First-principles data

With LDA, we obtain for a two-dimensional structure of SbGaSe2Te (remark: doubtful: the gap is so narrow that the bands may be crossed or inverted) a computed Eg (direct) of 0.881 eV.

Calculations on a two-dimensional structure of ZrS2 (bilayer, 180° twist, S on top of S) with LDA+SOC yield a computed Eg (direct) of 1.490 eV.

With LDA (VWN), we obtain for a sheet of Bi2SSe2 a computed Eg (direct) of 1.197 eV.

Calculations on a sheet of MoSe2 (two layers, turned 180°, Se over a hollow) with r2SCAN yield a computed Eg (direct) of 1.631 eV.

Calculations on a two-dimensional structure of WSeTe (parallel-stacked bilayer, Te on top of W) with PBE+D3(BJ) yield a computed Eg (direct) of 0.841 eV.

Calculations on a two-dimensional structure of GaS (bilayer, one layer rotated by 180°, S directly above Ga) with HSE06@PBE yield a computed Eg (direct) of 3.043 eV.

Calculations on a sheet of Tl2O (two layers, turned 180°, Tl over a deeper Tl) with SCAN yield a computed Eg (direct) of 1.033 eV.

With HSEsol, we obtain for a two-dimensional structure of GaTe a computed Eg (direct) of 2.618 eV.

Calculations on a two-dimensional structure of GaSe (parallel-stacked bilayer, Se on top of Ga) with vdW-DF-cx yield a computed Eg (direct) of 1.557 eV.

Calculations on a two-dimensional structure of MoSTe (bilayer, one layer rotated by 180°, S directly above Mo) with LDA (remark: doubtful: the gap is so narrow that the bands may be crossed or inverted) yield a computed Eg (direct) of 0.522 eV.

With PBE+D3(BJ), we obtain for a two-dimensional structure of WS2 (parallel-stacked bilayer, S on top of W) a computed Eg (direct) of 1.839 eV.

Calculations on a two-dimensional structure of PbCl2 (parallel bilayer, Cl-on-Cl stacking) with LDA yield a computed Eg (direct) of 3.126 eV.

Calculations on a two-dimensional structure of BiSbSTe2 (bilayer, 180° twist, Te on top of Te) with HSE06 yield a computed Eg (direct) of 1.190 eV.

With r²SCAN+D3(BJ), we obtain for a sheet of Bi2SeTe2 (two layers, turned 180°, Te over Te) a computed Eg (direct) of 0.869 eV.

With HSE06, we obtain for a two-dimensional structure of BiSbSeTe2 a computed Eg (direct) of 1.453 eV.

Calculations on a sheet of CdF2 (two layers, parallel, F over Cd) with HSEsol yield a computed Eg (direct) of 5.504 eV.